Calculated properties

| formula | symmetry | system | theory | result |
|---|---|---|---|---|
| monoclinic InLiGe2O6 | No. 15 | - | DFT (r2SCAN) | density 4.98 g cm⁻³; decomposition energy ΔEd (compound minus competing phases) 5 meV/atom; cohesive energy of the solid 4.80 eV atom⁻¹ |
| monoclinic Fe3CaSi4O12 | No. 5 | - | Meep, on r2SCAN+U with the gap of HSE06 | wire-grid polarisation extinction ratio for 248 nm light 0.3 dB; WGP transmittance at 248 nm 98 % |
| orthorhombic AlCd2AgS4(0 1 0) surface | No. 31 | - | DFT (r2SCAN) | surface formation energy 0.41 J m-2 |
| tetragonal SnInAgSe4 | No. 82 | - | r2SCAN+rVV10 | formation energy -0.46 eV atom⁻¹ |
| Pt3TlAs | P4mm | - | DFT (r2SCAN) | modulus of rigidity 55 GPa; modulus of elasticity in tension 145 GPa |
| tetragonal CdMgTe2 | No. 115 | - | derived from AMSET without the carriers' screening of phonons (r2SCAN's bands fitted to HSE06's, with spin-orbit coupling), and from the phonons' Boltzmann equation (r2SCAN) | peak n-type ZT at 600 K with the lattice thermal conductivity scaled from 300 K 0.085 |
| Pb2In3Cl7 | Cmc21 | (100) surface | DFT (r2SCAN) | ionization potential 6.00 eV |
| monoclinic SnZn2GeN4 | No. 7 | temperature: 300, mass of: Ge, mass: 118.7 | Boltzmann equation in the hybrid HSE06, with Ge's mass set to 118.7 | relative coherence contribution to the lattice thermal conductivity at 300 K (BTE, HSE06, mass of one element modified) 0.40 %; four-phonon scattering fraction for heat-carrying phonons at 300 K (BTE, HSE06, one element's mass changed) 3.8 %; median mean free path for heat conduction at 300 K from the phonon Boltzmann equation with HSE06 and a modified mass for one element 363.9 nm; HSE06 phonon BTE thermal conductivity in the a direction at 300 K with a modified mass for one atomic species 45.00 W/(m K); κph,b (300 K, HSE06 BTE, modified mass for one atomic species) 45.82 W/(m K); lattice thermal conductivity along the c axis at 300 K (BTE, HSE06) with the atomic mass of one element altered 51.01 W/(m K) |
| tetragonal GaZnAgTe3 | No. 122 | - | DFT (r2SCAN) | modulus of rigidity 20 GPa; modulus of elasticity in tension 53 GPa |
| rhombohedral HgAsP | No. 160 | - | r2SCAN+rVV10 | cell volume per atom 24.8 Å3/atom |
| rhombohedral TiRb2TeO6 | No. 146 | - | r2SCAN+rVV10 | formation energy -2.13 eV atom⁻¹ |
| pyrochlore Lu2Ge2O7 | Fd-3m | temperature: 300 | Boltzmann equation in r2SCAN+U | isotropically averaged lattice contribution to the thermal conductivity at 300 K (DFT+U, r2SCAN functional) 4.17 W/(m K); κ_lat along the lowest-conductivity axis (T = 300 K, BTE, r²SCAN+U) 4.17 W/(m K); κL,max/κL,min at 300 K from the r²SCAN+U phonon BTE 1.00; mean relative phonon linewidth at 300 K (BTE, r2SCAN+U) 2.72 %; relative contribution of phonon coherences to the lattice thermal conductivity at 300 K (BTE, r2SCAN+U) 15.31 % |